First-principles data

- bare (110) face of molybdenum, reaction BuCN → C5H8N* + H* (by C-H scission; BuCN = pentanenitrile), 1.12 nm² cell, gas at 10 Pa: transition-state theory on rev-vdW-DF2//r2SCAN+rVV10 (remark: this method missed its lab check on sticking probabilities) Arrhenius parameter Ea for the rate constant from the adsorbed state at 250 °C 0.62 eV, base-10 logarithm of the unimolecular rate constant from the adsorbed state in s⁻¹ at 250 °C 6.2, log10 of the back-reaction rate constant in s⁻¹ at 250 °C 5.3, log10 of the reaction probability per impingement at T = 250 °C 0.0
- amorphous Si₃N₄ film surface with NH₂ and NH site densities of 4.3 and 4.3 nm⁻², respectively, reaction N-H* + Hf(NEtMe)4 → N-Hf(NEtMe)3* + HNEtMe (Hf(NEtMe)4 = tetrakis(ethylmethylamido)hafnium) at a full inhibitor layer of acetylacetone (enol) (bound by Hacac + NH2* → C5H7O2* + NH3; 3.4 per nm²), less one molecule per cell,, 1.16 nm² cell, gas at 10 Pa: transition-state theory on optB88-vdW//r2SCAN+rVV10 (remark: not checked against measurements; crowded by its periodic images; from a constrained structure, not a true saddle; its edge-sharing tetrahedra may be unusually reactive; one patch of a glass that a learned potential made; the slab has a lower form; with estimated vibrations) Arrhenius parameter Ea for the rate constant from the adsorbed state at 250 °C 2.53 eV, base-10 logarithm of the unimolecular rate constant from the adsorbed state in s⁻¹ at 250 °C -11.2
- bare (0001) face of ruthenium, reaction SiH3(NiPr2) → SiH2(NiPr2)* + H* (SiH3(NiPr2) = (diisopropylamino)silane) at a full inhibitor layer of butanethiol (bound by BuSH → C4H9S* + ½ H2; 5.7 per nm²), 1.57 nm² cell, gas at 10 Pa: transition-state theory on optB88-vdW//r2SCAN+rVV10 (remark: not checked against measurements; from a constrained structure, not a true saddle; with estimated vibrations) Arrhenius parameter Ea for the rate constant from the adsorbed state at 250 °C 5.20 eV, base-10 logarithm of the unimolecular rate constant from the adsorbed state in s⁻¹ at 250 °C -37.4, log10 of the reaction probability per impingement at T = 250 °C -51.2
- non-crystalline Al₂O₃ with 7.2 surface OH groups per square nanometer, reaction [C2H3O2]* + MoCp2H2 → H* + [C2H3O2]MoH(C5H5)2* (MoCp2H2 = bis(cyclopentadienyl)dihydridomolybdenum) at a full inhibitor layer of acetic acid (bound by AcOH + OH* → C2H3O2* + H2O; 5.4 per nm²), 1.11 nm² cell, gas at 10 Pa: transition-state theory on r2SCAN+rVV10 (remark: not checked against measurements; a higher saddle may lie on the way; an unconfirmed saddle; one patch of a glass that a learned potential made; other bonds change too; the reference layer relaxed to a lower form; the slab has a lower form; with estimated vibrations) Arrhenius parameter Ea for the rate constant from the adsorbed state at 250 °C 3.39 eV, log10 of the pre-exponential factor for the reaction from the adsorbed state in s⁻¹ at 250 °C 12.3, base-10 logarithm of the unimolecular rate constant from the adsorbed state in s⁻¹ at 250 °C -20.3, log10 of the back-reaction rate constant in s⁻¹ at 250 °C -1.7, log10 of the forward rate per site in s⁻¹ at 250 °C, ignoring the reverse reaction -28.1
- aminated m-HfO₂(001) (3.8 μ-NH₂ and 3.8 μ-OH per nm²), reaction NH2* + aniline → NHPh* + NH3, 1.06 nm² cell, gas at 10 Pa: transition-state theory on ωB97M-V//r2SCAN+rVV10 (remark: r2SCAN+rVV10 missed its lab check on sticking probabilities; the slab has a lower form) Arrhenius parameter Ea for the rate constant from the adsorbed state at 250 °C 0.95 eV, base-10 logarithm of the unimolecular rate constant from the adsorbed state in s⁻¹ at 250 °C 3.8, log10 of the back-reaction rate constant in s⁻¹ at 250 °C 11.8, log10 of the reaction probability per impingement at T = 250 °C -4.5
- bare (110) face of tungsten, reaction C5H7O2* + H2O → Hacac + OH* at a full inhibitor layer of acetylacetone (enol) (bound by Hacac → C5H7O2* + ½ H2; 2.7 per nm²), 1.48 nm² cell, gas at 10 Pa: transition-state theory on rev-vdW-DF2//r2SCAN+rVV10 (remark: r2SCAN+rVV10 missed its lab check on layers' densities and losses) Arrhenius parameter Ea for the rate constant from the adsorbed state at 250 °C 0.49 eV, base-10 logarithm of the unimolecular rate constant from the adsorbed state in s⁻¹ at 250 °C 8.2, log10 of the back-reaction rate constant in s⁻¹ at 250 °C 12.2, kB T² d ln k_des/dT for the gaseous product at 250 °C 1.94 eV, log10 k_des (k_des in s⁻¹) for the gaseous product at 250 °C 2.0, log10 of the reaction probability per impingement at T = 250 °C -16.9
- Si-H-terminated α-cristobalite SiO₂(101) (4.9 groups/nm²), reaction Si-H* + MoCl5 → Si-Cl* + MoHCl4, 1.63 nm² cell, gas at 10 Pa: transition-state theory on HSE06-D3(BJ)//r2SCAN+rVV10 (remark: r2SCAN+rVV10 missed its lab check on sticking probabilities) Arrhenius parameter Ea for the rate constant from the adsorbed state at 250 °C 0.75 eV, base-10 logarithm of the unimolecular rate constant from the adsorbed state in s⁻¹ at 250 °C 4.7, log10 of the back-reaction rate constant in s⁻¹ at 250 °C 0.8, log10 of the reaction probability per impingement at T = 250 °C -7.0
- bare TiN(100) surface, reaction Hhfac → hfac* + H* (by O-H scission, with the H going to the surface's N; Hhfac = hexafluoroacetylacetone (enol)), 1.16 nm² cell, gas at 10 Pa: transition-state theory on rev-vdW-DF2//r2SCAN+rVV10 (remark: this method missed its lab check on sticking probabilities) Arrhenius parameter Ea for the rate constant from the adsorbed state at 250 °C 0.61 eV, base-10 logarithm of the unimolecular rate constant from the adsorbed state in s⁻¹ at 250 °C 6.0, log10 of the back-reaction rate constant in s⁻¹ at 250 °C 11.0, log10 of the forward rate per site in s⁻¹ at 250 °C, ignoring the reverse reaction 4.2
- OH-covered Cu₂O(100) (5.6 bridging OH per nm²), a model for native Cu oxide, reaction CoCp(CO)2 → Co(C5H5)(CO)* + CO (CoCp(CO)2 = dicarbonyl(cyclopentadienyl)cobalt), 1.43 nm² cell, gas at 10 Pa: transition-state theory on rev-vdW-DF2//r2SCAN+rVV10 (remark: this method missed its lab check on sticking probabilities; a structure isn't fully relaxed) Arrhenius parameter Ea for the rate constant from the adsorbed state at 250 °C 1.22 eV, base-10 logarithm of the unimolecular rate constant from the adsorbed state in s⁻¹ at 250 °C 0.2, log10 of the back-reaction rate constant in s⁻¹ at 250 °C 12.1, log10 of the reaction probability per impingement at T = 250 °C -12.8
- Si(100)-(2×1), with one H on each dimer atom, reaction [C4H9O3P]H* + MoCl5 → [C4H9O3P]MoCl4* + HCl at a full inhibitor layer of butylphosphonic acid (bound by BuPO3H2 + H* → PC4H10O3* + H2; 5.1 per nm²), 1.18 nm² cell, gas at 10 Pa: transition-state theory on optB88-vdW//r2SCAN+rVV10 (remark: not checked against measurements; from a constrained structure, not a true saddle; its electronic state is in doubt; the true top may be higher; with estimated vibrations) Arrhenius parameter Ea for the rate constant from the adsorbed state at 400 °C 2.62 eV, base-10 logarithm of the unimolecular rate constant from the adsorbed state in s⁻¹ at 400 °C -6.9, log10 of the reaction probability per impingement at T = 400 °C -17.6
- amorphous MoO₃ with 4.1 × 10¹⁴ OH/cm² (model of Mo native oxide), reaction O-H* + MoCl5 → O-MoCl4* + HCl (with that O pulled off the surface), 1.46 nm² cell, gas at 10 Pa: transition-state theory on r2SCAN+rVV10 (remark: this method missed its lab check on sticking probabilities; an upper limit; from a constrained structure, not a true saddle; one patch of a glass that a learned potential made; with estimated vibrations) Arrhenius parameter Ea for the rate constant from the adsorbed state at 250 °C 0.85 eV, log10 of the pre-exponential factor for the reaction from the adsorbed state in s⁻¹ at 250 °C 12.9, base-10 logarithm of the unimolecular rate constant from the adsorbed state in s⁻¹ at 250 °C 4.7, log10 of the reaction probability per impingement at T = 250 °C -2.7
- bare (111) face of rhodium, reaction aniline → NHPh* + H* (by N-H scission), 0.99 nm² cell, gas at 10 Pa: transition-state theory on optB88-vdW//r2SCAN+rVV10 (remark: r2SCAN+rVV10 missed its lab check on sticking probabilities; its electronic state is in doubt; r2SCAN+rVV10's magnetism here may be an artefact) Arrhenius parameter Ea for the rate constant from the adsorbed state at 250 °C 0.93 eV, base-10 logarithm of the unimolecular rate constant from the adsorbed state in s⁻¹ at 250 °C 4.7, log10 of the back-reaction rate constant in s⁻¹ at 250 °C 6.5, log10 of the reaction probability per impingement at T = 250 °C 0.0
- hydroxylated monoclinic ZrO2(-111), with 4.5 bridging OH per nm², reaction O-H* + Ru(tmm)(CO)3 → O-Ru(CO)3(tmm·H)* (Ru(tmm)(CO)3 = tricarbonyl(trimethylenemethane)ruthenium), 1.33 nm² cell, gas at 10 Pa: transition-state theory on r2SCAN+rVV10 (remark: this method missed its lab check on sticking probabilities; a lower path may exist; with estimated vibrations) Arrhenius parameter Ea for the rate constant from the adsorbed state at 250 °C 0.96 eV, log10 of the pre-exponential factor for the reaction from the adsorbed state in s⁻¹ at 250 °C 13.1, base-10 logarithm of the unimolecular rate constant from the adsorbed state in s⁻¹ at 250 °C 3.8, log10 of the back-reaction rate constant in s⁻¹ at 250 °C 5.1, log10 of the forward rate per site in s⁻¹ at 250 °C, ignoring the reverse reaction -3.0
- germanium (100) surface, 2×1 dimer reconstruction, with one hydrogen atom on each dimer atom, reaction Ge-H* + GeCl4 → Ge-Cl* + GeHCl3, 1.28 nm² cell, gas at 10 Pa: transition-state theory on r2SCAN+rVV10 (remark: this method missed its lab check on sticking probabilities; with estimated vibrations) Arrhenius parameter Ea for the rate constant from the adsorbed state at 250 °C 1.15 eV, log10 of the pre-exponential factor for the reaction from the adsorbed state in s⁻¹ at 250 °C 12.4, base-10 logarithm of the unimolecular rate constant from the adsorbed state in s⁻¹ at 250 °C 1.4, log10 of the back-reaction rate constant in s⁻¹ at 250 °C -0.7, log10 of the reaction probability per impingement at T = 250 °C -11.9
- native oxide of tungsten, modeled as amorphous WO₃ with 4.1 OH per nm², reaction Ru(tmm)(CO)3 → Ru(tmm)(CO)2* + CO (Ru(tmm)(CO)3 = tricarbonyl(trimethylenemethane)ruthenium) at a full inhibitor layer of acetic acid (bound by AcOH + OH* → C2H3O2* + H2O; 3.4 per nm²), 1.46 nm² cell, gas at 10 Pa: transition-state theory on HSE06-D3(BJ)//r2SCAN+rVV10 (remark: not checked against measurements; from a constrained structure, not a true saddle; one patch of a glass that a learned potential made; with estimated vibrations) Arrhenius parameter Ea for the rate constant from the adsorbed state at 250 °C 1.66 eV, base-10 logarithm of the unimolecular rate constant from the adsorbed state in s⁻¹ at 250 °C -3.0, log10 of the back-reaction rate constant in s⁻¹ at 250 °C 8.8, log10 of the reaction probability per impingement at T = 250 °C -14.4
- bare Pt(111), reaction MoO2Cl2 → MoO2Cl* + Cl* at a full inhibitor layer of ethanol (bound by EtOH → C2H5O* + ½ H2; 4.2 per nm²), less one molecule per cell,, 1.67 nm² cell, gas at 10 Pa: transition-state theory on r2SCAN+rVV10 (remark: not checked against measurements; a lower path may exist; from a constrained structure, not a true saddle; the top may be a constrained point on the way into the layer; with estimated vibrations) Arrhenius parameter Ea for the rate constant from the adsorbed state at 400 °C 0.74 eV, log10 of the pre-exponential factor for the reaction from the adsorbed state in s⁻¹ at 400 °C 13.6, base-10 logarithm of the unimolecular rate constant from the adsorbed state in s⁻¹ at 400 °C 8.0, log10 of the back-reaction rate constant in s⁻¹ at 400 °C 6.3, log10 of the forward rate per site in s⁻¹ at 400 °C, ignoring the reverse reaction 2.6
- bare Cu(111), reaction Ta(NMe2)5 → C10H29N5Ta* + H* (by C-H scission; Ta(NMe2)5 = pentakis(dimethylamido)tantalum) at a full inhibitor layer of acetic acid (bound by AcOH → C2H3O2* + ½ H2; 6.7 per nm²), less one molecule per cell,, 1.48 nm² cell, gas at 10 Pa: transition-state theory on rev-vdW-DF2//r2SCAN+rVV10 (remark: not checked against measurements; the inhibitors move aside, over an unknown barrier; with estimated vibrations) Arrhenius parameter Ea for the rate constant from the adsorbed state at 250 °C 1.80 eV, base-10 logarithm of the unimolecular rate constant from the adsorbed state in s⁻¹ at 250 °C -3.2, log10 of the back-reaction rate constant in s⁻¹ at 250 °C -1.3, log10 of the reaction probability per impingement at T = 250 °C -17.7